Formula; Space group; Functional; Energy of formation [eV/atom]
monoclinic CsKFe2S4; C2; r2SCAN+rVV10; -1.05